Computed values

Compound; Symmetry; System; Functional; Result
LaTi4N6; Cmcm; (130) face; DFT-r2SCAN; surface formation energy 1.05 J/m^2
Y8Si11; Imm2; -; DFT-r2SCAN; K0 91 GPa
MnB2O4; P21/c; -; r2SCAN+U; "r2SCAN+U BTE phonon MFP at 50% thermal conductivity accumulation at 300 K 9.7 nm; 4-phonon to total scattering rate ratio τ_4ph⁻¹/τ_tot⁻¹ for heat-carrying modes (phonon BTE, r2SCAN+U, 300 K) 10.0 %"
Sc2OsIr; Fm-3m; (331) face; DFT-r2SCAN; surface formation energy 2.44 J/m^2
AgZn2BO4; I-42m; -; PBEsol, with HSE06's band energies; "relative contribution of acoustic phonons to the resistivity for conduction electrons, to the nearest 5 per cent 5 %; momentum relaxation time τm of electrons 32 fs; electron mobility along the highest-mobility axis (full matrix elements) 180 cm²/Vs; magnitude of the Seebeck coefficient at an electron concentration of 10¹⁸ cm⁻³ in that model 300 uV/K; electron density-of-states effective mass (HSE06) 0.33 mₑ; ab-plane electron mobility μe for tetragonal, trigonal or hexagonal symmetry 180 cm²/Vs"
RaY2F8; C2/m; (100) face; DFT-r2SCAN; ionization potential (IP) 8.82 eV
Ni2Se; P4/nmm; -; DFT-r2SCAN; "minimum optical phonon frequency at q = 0 37 cm-1; ω_max(Γ) without LO-TO splitting 228 cm-1"
Ti2Ge; P-62m; -; r2SCAN+rVV10, from the Fermi surface; mean plasma frequency 2.66 eV
PZT 50/50; P4mm; -; r2SCANh; cell volume per atom 13.7 Å³/atom
Mn3Fe8Si5; Pm-3m; -; DFT-r2SCAN; "G 150 GPa; Young's modulus E 372 GPa"
HgTeO4; C2/c; -; DFT-r2SCAN; cell volume per atom 14.9 Å³/atom
Ta2Ga; I4/mcm; (211) surface; DFT-r2SCAN; surface formation energy 2.56 J/m^2